{"compound": "NaCaLaCl6", "space_group": "P3, #143", "method": "r²SCAN", "frequency of the lowest Γ-point optical mode (negative values denote imaginary frequencies) [cm^-1]": 63.84}
{"compound": "HfTe2", "space_group": "P63mc, #186", "system": "ε_biax = +2% in the (0001) plane, all other strains zero", "method": "HSE", "calculated energy gap [eV]": 0.3}
{"compound": "BaN2", "space_group": "C2/c", "system": "on the lattice of RaN2", "method": "GGA-PBEsol", "remark": "without LO-TO splitting", "highest Γ-point phonon frequency [cm^-1]": 1585}
{"compound": "ordered Sn0.5Ge0.5S2", "space_group": "I-4, #82", "system": "+4.5% equibiaxial strain in (100)", "method": "r²SCAN", "calculated energy gap [eV]": 2.4}
{"compound": "K2PbHfTe4", "space_group": "P2/m, #10", "system": "under an applied pressure of 0.5 GPa", "method": "HSE", "calculated energy gap [eV]": 0.9}
{"compound": "ZnFeP2O7", "space_group": "P1, #1", "method": "HISS", "highest spin moment of any atom [Bohr magnetons]": 3.538}
{"compound": "MgGa2O4", "space_group": "Cmcm, #63", "system": "fixed MgAl2O4 cell", "method": "r²SCAN", "mean NN distance [Å]": 1.915, "average nearest-neighbor distance at the 6-coordinate Ga site [Å]": 1.943}
{"compound": "YNiGe2", "space_group": "Amm2", "method": "vdW-DF3-opt1", "near-Fermi-level density of states (DOS, window half-width ≈ 0.2 eV) [states/eV per atom]": 0.511, "average electron speed at the Fermi level [10⁵ m/s]": 3.624}
{"compound": "BaZrF6", "space_group": "Cmme, #67", "system": "ε_biax = +3% in the (001) plane, all other strains zero", "method": "HSE", "calculated min. direct gap [eV]": 8.680, "strain energy per atom [meV atom⁻¹]": 14.43, "mean in-plane stress σ∥ (positive = tensile) [GPa]": 4.713}
{"compound": "Li2ThSnSe4", "space_group": "P2/m, #10", "system": "-3% equibiaxial strain in (001)", "method": "GGA-PBEsol", "frequency of the lowest Γ-point optical mode (negative values denote imaginary frequencies) [cm^-1]": 34.75}
{"compound": "Al3AsSb2", "space_group": "Imm2, #44", "system": "under an applied pressure of 4.5 GPa", "method": "r²SCAN", "calculated min. direct gap [eV]": 1.296}
{"compound": "orthorhombic InVO4", "method": "r²SCAN", "frequency of the lowest Γ-point optical mode (negative values denote imaginary frequencies) [cm^-1]": 107.7}
{"compound": "Na2PbHgCl6", "space_group": "R3, #146", "system": "uniaxial [1-100] strain of +1.5%", "method": "r²SCAN", "cell volume per atom [A^3/atom]": 27}
{"compound": "CdZn2Se3", "space_group": "P31m, #157", "method": "r²SCAN", "frequency of the lowest Γ-point optical mode (negative values denote imaginary frequencies) [cm^-1]": 45.50, "κl,avg (300 K) [W m⁻¹ K⁻¹]": 5.867, "lattice thermal conductivity κ⊥ (normal to c) at room temperature [W m⁻¹ K⁻¹]": 5.759, "lattice thermal conductivity parallel to c (300 K) [W m⁻¹ K⁻¹]": 6.084, "isotropic average of the lattice thermal conductivity tensor at room temperature in the absence of isotopic disorder [W m⁻¹ K⁻¹]": 6.006}
{"compound": "Sr2ScAuO6", "space_group": "Fm-3m, #225", "system": "fixed Ba2ScAuO6 cell", "method": "r²SCAN", "frequency of the lowest Γ-point optical mode (negative values denote imaginary frequencies) [cm^-1]": -132.2, "mean electronic dielectric constant ε∞": 5.561, "mean long-wavelength refractive index": 2.358, "double refraction (ne − no)": 0.000}
{"compound": "ordered AlP0.5As0.25Sb0.25", "space_group": "I-4, #82", "method": "DFT-LDA", "calculated min. direct gap [eV]": 1.080}